First-principles data

Ge₆O in #162 by PBEsol+U (remark: doubtful) => density of states within about 0.2 eV of the Fermi energy 0.459 states/eV per atom
CdHg2ZnTe4 in R3m by hybrid DFT (HSE06) => V/N 33.7 Å3/atom
Sn₃HfS₃Se₅ in #156, biaxially strained by -1% in the (0001) plane by hybrid DFT (HSE06) => strong-absorption onset (α = 10 μm⁻¹) 2.413 eV, power reflection coefficient at 589 nm 30.16 %, n at 589 nm 3.432, optical constant k at λ = 589 nm 0.120, n at 193 nm 2.493, optical constant k at λ = 193 nm 2.280
C₂N₂S₃ in #62, lattice parameters set to C₂N₂Se₃ values by HSE06+D3(BJ) => calculated lowest direct bandgap 3.918 eV
Re₃Si in #225 by MACE-MPA-0 (machine-learned potential) => B0 393 GPa
Si₂GeC₃ in #8, biaxially strained by +0.8% in the (100) plane by hybrid DFT (HSE06) => calculated band-gap energy 2.56 eV
La3S4 in R-3m by rVV10 => ΔEf -2.20 eV/atom; vs observed: La3S4 (I-43d): formation enthalpy = -401 kcal/mol (298 K)
WCo2Cu in I4/mmm by hybrid DFT (HSE06) (remark: without LO-TO splitting) => ω_max(Γ) 276 cm-1
BeAg2PbS4 in I-42m by PET-MAD-S 1.6 (machine-learned potential) => V/N 22.0 Å3/atom
Sr₂CrTaO₆ in #127 by hybrid DFT (HSE06) (remark: not the ground state) => net magnetic moment μ 0.30 μB/atom
ScNiZnAl in #216 by DFT-PBEsol => min. optical phonon freq. at Γ (imag. as negative) 115.8 cm-1
Ag₅Au₃ in #123 by DFT-PBEsol => ΔEf -0.02 eV/atom
PbZrO₃ in #148 by hybrid DFT (HSE06) (remark: doubtful: it relaxed to a cell whose proportions differ from the given one's by over 8%) => B0 26 GPa; vs observed: PbZrO3 (Pbam): bulk modulus = 102 GPa
Sr₂CoB₂O₆ in #12 by hybrid DFT (HSE06) => net magnetic moment μ 0.27 μB/atom
CuSnGeO₅ in #15 by vdW-DF-cx (remark: doubtful: it includes the strain energy of another functional's geometry) => ΔEf -1.35 eV/atom
TaCo2Al3 in P4/mmm by DFT (r2SCAN) => density 8.110 g/cm³, nearest-neighbor distance averaged over all atoms 2.509 angstrom, a-axis lattice constant 2.832 angstrom, c-axis lattice parameter 9.698 angstrom, mean distance between the tantalum site and the 12 closest atoms 2.845 angstrom